Simulation summary

1. VTiB4 (space group P6/mmm), (11-24) surface: r²SCAN work function 4.52 eV
2. In2Ca4N (space group I41/amd), (101) surface: r²SCAN work function 2.58 eV
3. ZrTaSi (space group Pnma), (103) surface: r²SCAN work function 4.06 eV
4. V5GeSi2 (space group Fmmm), (131) surface: r²SCAN work function 4.51 eV
5. Ta2ScO6 (space group P321), (10-10) surface: r²SCAN work function 3.75 eV
6. Cu13Ge2 (space group P-1), (031) surface: r²SCAN work function 4.80 eV
7. AlOsNb6 (space group Pm-3), (201) surface: r²SCAN work function 4.15 eV
8. L11 CuNi (space group R-3m), (10-14) surface: r2SCAN+rVV10 work function 4.79 eV
9. AgMgCa (space group Pnma), (112) surface: r2SCAN+rVV10 work function 3.41 eV
10. V4Ni2O9 (space group P-3c1), (10-14) surface: r2SCAN+rVV10 work function 4.71 eV
11. ScGe2 (space group Cmcm), (150) surface: r2SCAN+rVV10 work function 4.33 eV
12. NbGe (space group Immm), (011) surface: r²SCAN work function 4.52 eV
13. Fe8Co (space group I4/mmm), (211) surface: r²SCAN work function 4.25 eV
14. Co3ThSi2 (space group P6/mmm), (10-11) surface: r²SCAN work function 4.15 eV
15. Dy4RuTe (space group Pnma), (001) surface: r²SCAN work function 3.06 eV
16. Ag2Se (space group P212121), (001) surface: r2SCAN+rVV10 work function 5.31 eV
17. CuNi4U (space group F-43m), (100) surface: r²SCAN work function 4.55 eV
18. Rh3Pr2Ge (space group R-3m), (10-14) surface: r²SCAN work function 3.09 eV
19. CrTiC2 (space group R-3m), (10-14) surface: r²SCAN work function 4.28 eV
20. Zr5N2 (space group C2/c), (11-1) surface: r²SCAN work function 3.19 eV
21. Ta2TiC2 (space group C2/c), (11-1) surface: r²SCAN work function 3.56 eV
22. Al3ReY2 (space group R-3m), (10-11) surface: r2SCAN+rVV10 work function 3.11 eV
23. CuRhHf4 (space group P4/mmm), (103) surface: r2SCAN+rVV10 work function 4.24 eV
24. Sm2CoGa8 (space group P4/mmm), (112) surface, no spin: r²SCAN work function 3.93 eV